Computed values

LDA gives SrPbSn₂Se₆ in P4/mmm, no. 123 a cell volume per atom of 28.6 Å³/atom. r²SCAN+D4 gives a sheet of InS (-0.8% uniaxial strain in its plane, at right angles to a shortest lattice vector) (remark: doubtful) a hole eff. mass (directional harmonic avg.) of 3.689 m0. GGA-PBE predicts that beta-beryllium oxide ((001) biaxial strain, ε_∥ = +2%, ε_⊥ = 0) has a computed min. direct gap of 6.771 eV. Experimentally, unstrained BeO (P63mc) has a band gap of 10.6 eV. r²SCAN gives ordered Mg₀.₅Zn₀.₅O in P-4m2, no. 115 a cell volume per atom of 11.8 Å³/atom. GGA-PBEsol predicts that InGa₂Al₂N₅ in Cm, no. 8 (uniaxial strain ε = +2.4% along [001]) has a distance from In to its farthest first-shell neighbor of 2.146 angstrom and a mean strain normal to the load axis of -0.833 %. PET-MAD-S 1.6+D3(BJ) (machine-learned potential) gives K₂TaNbO₆ in P4/mmm, no. 123 a cell volume per atom of 12.7 Å³/atom. GGA-PBEsol gives SrBiO₃ in P2₁/c, no. 14 ((001) biaxial strain, ε_∥ = +4.5%, ε_⊥ = 0) a CBM effective mass of 0.42 m0. TPSS predicts that ScAl₃O₆ in Cm, no. 8 has a ΔH_f of -3.20 eV/atom.